Computed values

formula & symmetry & system & theory & remark & result & measured \\
\hline
Sr3MoO6 & P21/c & +2% biaxial strain in the (100) plane, other dimensions held & r2SCAN meta-GGA & - & mean distance to the nearest neighbour 2.108 Å; shortest distance from O to its first shell of neighbours 1.936 Å; longest distance from O to its first shell of neighbours 1.955 Å & - \\
triclinic Cu$_4$W$_3$NbTi$_4$ & #2 & under an applied pressure of 5 GPa & r2SCAN meta-GGA & - & volume 14 Å³/atom & - \\
rhombohedral PtCsF$_6$ & #166 & [1-100] axis strained uniaxially by -3% & v2-sregTM & doubtful: the cells may differ in a second way, such as a distortion that only some of them made, so their differences needn't come from the stated change & density of states within about 0.2 eV of the Fermi level 1.555 states/eV per atom & - \\
rhombohedral ZnFeGe$_2$O$_6$ & #146 & - & PET-OMat-S (machine-learned potential) & - & shear modulus (Hill average) 51.29 GPa; Young's modulus (Hill average) 138.7 GPa; elastic constant C11 303.8 GPa; elastic constant C12 134.8 GPa; elastic constant C13 81.20 GPa; elastic constant C33 228.7 GPa & - \\
HfSTe & P3m1 & - & rev-vdW-DF2 & - & density of states within about 0.2 eV of the Fermi level 0.252 states/eV per atom & - \\
orthorhombic AuLaCaSSe$_2$ & #63 & under an applied pressure of 2 GPa & DFT (PBEsol) & - & volume 23 Å³/atom & - \\
tetragonal caesium germanium bromide (CsGeBr$_3$) & #123 & - & r2SCAN meta-GGA & - & refractive index at 193 nm 1.599; extinction coefficient at 193 nm 0.455 & - \\
tetragonal AlFe$_2$Ta & #123 & - & WC & - & volume 13 Å³/atom & - \\
rhombohedral InK$_2$AsI$_6$ & #146 & - & revM06 & - & computed smallest direct gap 2.248 eV & - \\
tetragonal BFO (BiFeO$_3$) & #99 & [100] axis strained uniaxially by +1.5% & SCAN & - & magnetic moment 0.0 μB/atom & BiFeO3 (perovskite): saturation moment per atom 0.01 μB (in a saturating field, 5 K, weak ferromagnetism of canted antiferromagnet, epitaxial film, SQUID magnetometry) \\
MnCo2Al4 & R-3m & - & r2SCAN meta-GGA & - & magnetic moment 0.5 μB/atom & - \\
hexagonal Co$_3$Mn & #194 & - & PET-OMat-S (machine-learned potential) & - & shear modulus (Hill average) 139.5 GPa; Young's modulus (Hill average) 310.6 GPa; elastic constant C11 334.3 GPa; elastic constant C12 32.93 GPa; elastic constant C13 22.77 GPa; elastic constant C33 381.1 GPa & - \\
YTiTa2O8 & P2 & - & SCAN+rVV10 & - & magnetic moment 0.1 μB/atom & - \\
monoclinic InLaRb$_2$O$_4$ & #10 & - & DFT (PBEsol) & - & computed smallest direct gap 2.069 eV & - \\
orthorhombic Pt$_2$GeSn & #43 & - & HSE06 hybrid DFT & - & volume 18 Å³/atom & - \\
monoclinic Ti$_2$Al$_2$O$_7$ & #12 & - & HSE06 hybrid DFT & - & density 3.474 g/cm³; mean distance to the nearest neighbour 1.811 Å; lattice constant a 6.176 Å; lattice constant b 8.164 Å; lattice constant c 5.100 Å; β of the conventional cell 103.4 ° & - \\
tetragonal K$_2$GeBr$_4$ & #139 & - & DFT-LDA & - & electron effective mass 0.17 m_e & - \\
hexagonal Au$_2$Ba$_2$AsSb & #187 & - & DFT (PBEsol) & - & mean distance to the nearest neighbour 2.941 Å; lattice constant a 4.642 Å; lattice constant c 9.137 Å; mean distance from the Ba site to its 14 nearest neighbours 3.664 Å & - \\
monoclinic Fe$_3$CoN$_4$ & #7 & - & r2SCAN meta-GGA & - & volume 9 Å³/atom & - \\
monoclinic Ta$_2$VScO$_8$ & #3 & - & SevenNet-l3i5 (machine-learned potential) & - & shear modulus (Hill average) 57.40 GPa; Young's modulus (Hill average) 156.3 GPa; Poisson's ratio (Hill average) 0.361; longitudinal speed of sound in a polycrystal 6.179 km/s; transverse speed of sound in a polycrystal 2.879 km/s; elastic Debye temperature 425.1 K & - \\
CuMnOF3 & P21 & - & PBE+U & - & magnetic moment 0.0 μB/atom & - \\
cubic InRhZrMg & #216 & - & SevenNet-0 (machine-learned potential) & - & shear modulus (Hill average) 14.65 GPa; Young's modulus (Hill average) 42.30 GPa; elastic constant C11 129.6 GPa; elastic constant C12 121.8 GPa; elastic constant C44 32.48 GPa; Poisson's ratio (Hill average) 0.443 & - \\
tetragonal Sn$_2$HgLu & #129 & - & DFT (PBEsol) & - & formation energy -0.4 eV/atom & - \\
monoclinic In$_4$Au$_5$Ni & #12 & - & DFT (PBEsol) & - & lowest optical phonon at the zone centre (negative if imaginary) 33.72 cm⁻¹ & - \\
orthorhombic InCu$_3$Se$_6$ & #65 & - & PBEsol+D3(BJ) & doubtful: it includes the strain energy of another functional's geometry & formation energy 0.0 eV/atom & - \\
orthorhombic aluminium titanate (Al$_2$TiO$_5$) & #58 & (010) plane strained biaxially by +2% & PET-MAD-S 1.6 (machine-learned potential) & - & volume 12 Å³/atom & - \\
monoclinic Sn$_2$CdMgPb$_2$Se$_6$ & #5 & - & HSE06 hybrid DFT & - & computed band gap 0.7 eV & - \\
YMn3In9 & C2/m & - & DFT (PBEsol) & - & density 7.931 g/cm³; mean distance to the nearest neighbour 2.833 Å; lattice constant a 5.629 Å; lattice constant b 14.04 Å; lattice constant c 7.256 Å; β of the conventional cell 110.0 ° & - \\
CuS2C2O6F6 & P-1 & - & HLE16 & doubtful: the gap is so narrow that the bands may be crossed or inverted & computed band gap 0.0 eV & - \\
Pt2Mo-type Ni$_2$V & - & [010]–[100] shear strain: +1.5% & r2SCAN meta-GGA & - & mean distance to the nearest neighbour 2.483 Å; shortest distance from V to its first shell of neighbours 2.495 Å; longest distance from V to its first shell of neighbours 2.521 Å & - \\
alpha-molybdenum diboride & - & [1-100] axis strained uniaxially by +1% & r2SCAN meta-GGA & - & lattice constant a 3.040 Å; lattice constant c 3.304 Å; density 7.421 g/cm³; mean distance to the nearest neighbour 1.966 Å; shortest distance from B to its first shell of neighbours 1.747 Å; longest distance from B to its first shell of neighbours 1.757 Å & unstrained MoB2 (C32, P6/mmm): a = 3.05, c = 3.11 Å; unstrained MoB2 (hexagonal, P6/mmm): density 7.8 g/cm³ \\
AlPS2Se2 & P1 & - & MS-PBEl & - & electron effective mass 0.95 m_e & - \\